Computed values

crystal & case & theory & remark & reverse barrier [eV] \\
\hline
F-covered Si(111) with one adatom bound to each topmost Si & etch step (*Si)2SiF2 + H2O(g) → (*Si)SiF2(OH) + *SiH (H2O breaking the Si-Si back bond; once the site has reacted with 1 F2), supercell cross-section 1.15 nm² & RPBE//r²SCAN+rVV10 & r2SCAN+rVV10 missed its lab check on barriers; a higher saddle may lie on the way; an adsorbed atom starts beneath the surface; other bonds change too; the saddle covers only a later part of the step; the saddle covers only part of the step & 1.36 \\
clean Si(001)-2x1 & reaction BH3(g) → BH2* + H* (dissociative adsorption; BH2 goes to the Ge atom and H to the Si atom) at the two atoms of one dimer (bare Si and bare Ge), periodic surface cell, 2.36 nm² & rev-vdW-DF2//r²SCAN+rVV10 & r2SCAN+rVV10 missed its lab check on barriers; other bonds change too & 0.24 \\